Crystal & Space group & Case & Functional & Remark & Result \\
\hline
the gas-phase dissociation WO2Cl → WO2 + Cl & - & - & r²SCAN-D4//ωB97X-D3(BJ) & not checked against measurements & BDE at 0 K 4.97 eV \\
amorphous InGaZnO$_4$ with a low mass density of 5.53 g cm⁻³ & - & Zn atom (bonded to 4 O; 3.81 Å from the defect) at an O vacancy holding two H (charge +2; as one H on metal and a hydroxyl; the missing O was bonded to 4 In; nearest metals In at 2.3 Å, In at 2.3 Å, In at 2.3 Å, In at 2.6 Å and Ga at 3.6 Å) & LAK on r²SCAN geometries & such values missed their lab check; a learned potential made the glass & QCC C_Q for Zn-67 27.0 MHz \\
Y-doped wurtzite AlN (8.33% of cations replaced), dopants in full columns along [0001] & - & Al$_{44}$Y$_4$N$_{48}$ supercell, zero stress & DFT-PBEsol & the same calculation in r2SCAN+rVV10 missed its lab check & square of the thickness-mode electromechanical coupling factor k$_t$ 8.1 % \\
amorphous In-Zn oxide (In:Zn = 1:5) & - & In atom (bonded to 4 O and 1 H; to 5 O without the defect; 2.11 Å from the defect) at an O vacancy holding two H (charge +2; as one H on metal and a hydroxyl; the missing O was bonded to 1 In and 3 Zn; nearest metals Zn at 1.9 Å, Zn at 2.2 Å, In at 2.3 Å, Zn at 2.8 Å and Zn at 3.1 Å) & HSE06 on r²SCAN geometries & such values missed their lab check, which had only other elements; a learned potential made the glass & ¹¹⁵In quadrupolar coupling constant C_Q 213 MHz \\
F-terminated Si(110) with one F per top-layer Si atom & - & etch step (*Si)(*SiF)2SiF + F(g) → (*SiF)2SiF2 + *Si• (F• breaking the Si-Si back bond), A = 1.25 nm² per surface cell & r²SCAN+rVV10 & this method missed its lab check on barriers; no saddle was found; semilocal DFT tends to lower or remove radicals' barriers & activation barrier relative to the initial state 0.00 eV \\
unsupported (110) nanosheet comprising 6 cationic layers of m-ZrO$_2$ (P21/c) & - & before adsorption & r²SCAN+rVV10 & not checked against measurements & specific surface energy (mean of both faces) 1.70 J/m^2; energy above the bulk monoclinic (P21/c) polymorph 680.4 meV per cation; abs(E$_{vac}$(top face) − E$_{vac}$(bottom face)) 0.00 eV \\
amorphous InGaO_x (In/Ga = 1/1) & - & Ga atom (bonded to 4 O and 1 H; to 5 O without the defect; 1.91 Å from the defect) at an O vacancy holding two H (charge 0; as two H on metals; the missing O was bonded to 1 In and 2 Ga; nearest metals Ga at 1.9 Å, Ga at 2.0 Å, In at 2.2 Å, In at 3.2 Å and Ga at 3.2 Å) & DFT-r2SCAN & such values missed their lab check; a learned potential made the glass & C_Q(⁷¹Ga) -20.5 MHz; electric-field-gradient (EFG) asymmetry η 0.81 \\
2H-WS2 & P63/mmc & C on S's site next to interstitial H, 2H polytype, at the measured lattice, charge -1, atom: W with 1 C at 2.11 Å and 5 S at 2.40 to 2.41 Å, 2.1 Å from the defect & DFT-r2SCAN & - & net Bader charge on W in the ground state 1.43 e; change in W Bader charge relative to the perfect crystal 0.05 e \\
amorphous SiO$_2$ with 4.1 OH/nm² & - & reaction O-H* + HfCl4 → O-HfCl3* + HCl at a full inhibitor layer of butanoic acid (bound by nPrCOOH + OH* → C4H7O2* + H2O; 3.4 per nm²), slab cell with a surface area of 1.45 nm² & r²SCAN+rVV10 & not checked against measurements; one patch of a glass that a learned potential made; the slab has a lower form & ΔE, separated reactants → adsorbed products -0.74 eV; reaction energy including product desorption, relative to the separated reactants -0.06 eV \\
gaseous [AgEt]2 & - & - & PBE0-D3(BJ) & - & minimum Ag-C distance from the central atom to a ligand 2.100 Å; upper end of the range of central Ag to ligand C distances 2.501 Å; IAO partial charge of the central Ag atom 0.34 e; q$_{Bader}$(Ag), central atom 0.20 e; internuclear distance between the central atoms 2.671 Å \\
pristine copper (111) substrate & - & surface Cu atom (bonded to 9 Cu, and to O of the adsorbate; 0.1 Å above the adsorbate-free surface's top heavy atom; one of 7 alike) beside the adsorbed product of the step RuO4 → RuO3* + O*, surface concentration Γ = 1.14 nm⁻² & r²SCAN+rVV10 & the product may have lower forms & minimum Cu–Cu bond length 2.47 Å; longest Cu–Cu bond length 2.63 Å; surface–adsorbate Cu–O bond length 1.99 Å \\
the gas-phase dissociation HfCl3(Me-amd)⁺ → HfCl3⁺ + Me-amd & - & Me-amd: N,N'-dimethylacetamidinato & ωB97M-V//ωB97X-D3(BJ) & not checked against measurements & fragmentation energy at 0 K 4.69 eV \\
aluminum interstitial in amorphous LaAlO$_3$ & - & ground-state site in each structural model, averaged over models & PBEsol on r²SCAN geometries & not checked against measurements; a learned potential made the glass; a charge between them is left out, as it didn't stay on the guest & ε(+1/+3) − E$_v$ 3.08 eV \\
amorphous In-Ga-Zn oxide (In:Ga:Zn = 1:4:1) & - & Ga atom (neighbours O at 1.90, 1.90, 1.94, 1.95 and 1.95 Å; nearest metal Ga at 2.89 Å; 4.53 Å from the defect) at an O vacancy (charge +1; the missing O was bonded to 1 In, 2 Ga and 1 Zn; nearest metals Ga at 1.7 Å, Zn at 2.0 Å, Ga at 2.3 Å, In at 2.4 Å and Ga at 3.5 Å) & DFT-r2SCAN & not checked against measurements; a learned potential made the glass; this method's Ga and In couplings were 30 to 70% too small in two measured radicals; the isotropic part lacks core polarization; this form is never the stable one in HSE06 & ⁶⁹Ga Fermi-contact hyperfine constant 60.4 MHz; principal ⁶⁹Ga hyperfine coupling constant of smallest magnitude 57.8 MHz; ⁶⁹Ga hyperfine principal value (intermediate in magnitude) 58.2 MHz; ⁶⁹Ga hyperfine coupling A$_{zz}$ (largest-magnitude principal value) 65.3 MHz \\
isolated Mn⁰–Br⁰ atom pair & - & pair energy minus the sum of the isolated-atom energies, lowest state found & scalar-relativistic LDA & not checked against measurements & E$_{int}$ at R = 2 Å -3.210 eV \\
O at the asymmetric 61.9° grain boundary (1 -5 5)/(-7 -1 1) (Σ17) in bcc Mo & - & minimum-energy arrangement found, solute density 5.64 atoms nm⁻² & RPBE & not checked against measurements; a lower structure may exist & per-solute average segregation energy vs. the ground-state site in bulk Mo, negative if bound -2.62 eV \\
amorphous In-Ga oxide (In:Ga = 3:1) & - & O atom (bonded to 4 In at 2.10 to 2.43 Å), defect-free, quenched sample 1 & HSE06 on r²SCAN geometries & such values missed their lab check; a learned potential made the glass; the sign means little, as η is near 1 & C_Q (e²qQ/h) of ¹⁷O 3.17 MHz \\
TS3 for Si–N cleavage in Si(NHSiH$_3$)(NH$_2$)$_2$-NHSiH$_3$ (Si3N4 cluster model) by HF$_2$⁻ in water & - & 3 further explicit waters, etchant at 1 mol/L, associative path; at this point: H transfer & B3LYP-D4/C-PCM & - & r(Si–N_leaving) 1.737 Å; imaginary frequency magnitude 829 cm⁻¹ \\
H$_2$O on the AlN(10-10) surface, terminated by F on the outermost Al and H on the outermost N, one per atom & - & molecular adsorbate, areal density 1.08 nm⁻² & r²SCAN+rVV10 & - & total Bader charge summed over the adsorbate atoms, net of nuclear charge 0.03 e; ΔE$_{vac}$ on adsorption -0.75 eV \\
aqueous-phase reaction of HF with the cyclic silicon nitride cluster SiF$_2$NH(SiH$_2$NH)$_2$ that breaks the Si–N bond of SiF$_2$-NH & - & 1 M etchant, 3 more waters treated explicitly, associative channel & r²SCAN-D4/SMD//B3LYP-D4 & this method missed its lab check & relative Gibbs energy of intermediate 3 (adduct, 25 °C, separated reactants = 0) -10.1 kJ mol⁻¹; ΔG$_{TS4}$ relative to the sum of the isolated reactants (Si-N scission, T = 25 °C) -0.6 kJ mol⁻¹; Gibbs free energy of the product complex relative to the separated reactants at 25 °C -66.3 kJ mol⁻¹ \\
sapphire (Al$_2$O$_3$) & - & Ru atom occupying an Al lattice site, overall spin moment 3 μB when the defect charge is +2, 2 μB when it is +1 & HISS & such values missed their lab check & structural relaxation energy of the q = +2 state from the atomic positions of the q = +1 state 1.07 eV; S (q = +2, from the q = +1 geometry) 12; 1D effective phonon energy ħΩ, charge +2, +2/+1 CCD 79 meV; structural relaxation energy of the q = +1 state from the atomic positions of the q = +2 state 1.10 eV; S (q = +1, from the q = +2 geometry) 12; 1D effective phonon energy ħΩ, charge +1, +2/+1 CCD 81 meV \\
CH$_2$NC bound to the (001) face of β-Mo$_2$N terminated by both molybdenum and nitrogen & - & - & RPBE//rev-vdW-DF2 & the same calculation in rev-vdW-DF2 missed its lab check; the program warned about an electronic state & ΔE$_f$ (vs. CH$_4$(g), NH$_3$(g), H$_2$(g)) 3.10 eV \\
ZB InP & - & Nb atom occupying an In lattice site, q = +2 & DFT-HSE06 & from a small supercell, whose images affect the defect strongly & direction-independent on-site spring constant k of niobium 16.7 eV/Å² \\
interstitial In atom in a-SiC:H with 42% H & - & charge state 0, averaged over cells & DFT-r2SCAN & the glass is a bond-switching model & M$_{tot}$ at the migration IS 1 μ_B; distance from In to its nearest atom at the start of migration 2.28 Å; strain energy of the amorphous host at the initial state of the hop 1.03 eV \\